Computed values

formula, space group, case, method, remark, electron affinity [eV], experimental value
thorite (thorium silicate), -, "(110) facet, 10.1 Å film", HSE06, -, 2.27, -
AsGaInP, P3m1, "(11-20) facet, 8.3 Å film", HSE06@PBE, -, 3.66, -
SnSiO4, Cmmm, "(010) surface, 13.0 Å film", PBE, -, 5.86, -
zirconium titanate, Pmn21, "(100) facet, 3.9 Å film", PBEsol, -, 3.37, -
Mg3SSeTe, P3m1, "(11-20) facet, 4.3 Å film", PBEsol, -, 3.15, -
antimony arsenide, R3m, "(11-20) facet, 6.1 Å film", AM05, -, 4.34, -
chalcopyrite AgGaSe2, I-42d, "(110) surface, 6.4 Å film", PBEsol, -, 4.30, -
α-quartz SiO2, P3121, "(0001) surface, 12.7 Å film", HSEsol, -, 4.29, SiO2 (phase not stated): electron affinity 0.9 eV
yttrium orthoaluminate, -, "(11-20) slab, about 11 Å thick, with Se for the outermost O", HSE06@PBE, -, 3.75, -
rocksalt lead sulfide, -, "(001) facet, 14.6 Å film", LDA, -, 3.86, PbS (Fm-3m): electron affinity 4.6 eV (300 K)
gallium(III) sulfide, R-3, "(11-20) facet, 6.2 Å film", PBE, "doubtful: the cells may differ in a second way, such as a distortion that only some of them made, so their differences needn't come from the stated change", 4.25, -
orthorhombic BaI2, Pnma, "(010) surface, 8.2 Å film", HSE06@PBE, -, 2.65, -
Be3MgO4, Cm, "(010) facet, 4.3 Å film", PBEsol+D3(BJ), -, 2.05, -
hexagonal sodium phosphide, P63/mmc, "(0001) facet, 8.8 Å film", PBE, -, 2.18, -
LiI, P63mc, "(10-10) surface, 15.8 Å film", TPSS, -, 1.97, LiI (Fm-3m): electron affinity 1.4 eV
4H-silicon carbide, P63mc, "(10-10) facet, 10.7 Å film, hydrogen-capped", PBE, -, 2.12, -
Cl3K2Na, P-3m1, "(11-20) facet, 6.5 Å film", PBE, -, 1.67, -
Cd2Te3Zn, Imm2, "(100) facet, 4.5 Å film", r2SCAN, -, 3.12, -
Al2Cl4CrMnO4, Fmm2, "nanosheet, 2 layers", r2SCAN+rVV10, doubtful, 6.19, -
B2NP, R3m, "(11-20) facet, 5.8 Å film", PBEsol, -, 4.27, -
hexagonal zinc telluride, P63mc, "(11-20) facet, 4.4 Å film", HSE06, -, 2.65, ZnTe (F-43m): electron affinity 3.5 eV (approximate value)
B1 zinc oxide, -, "(110) facet, 6.1 Å film", BLYP+D3, -, 4.75, ZnO (P63mc): electron affinity 4.5 eV
corundum-type In2O3, R-3c, "(0001) surface, 9.7 Å film", r2SCAN, -, 4.82, In2O3 (Ia-3): electron affinity 4.5 eV
Zn2SSe, P3m1, "(11-20) surface, 7.8 Å film", HSE06@PBE, -, 3.21, -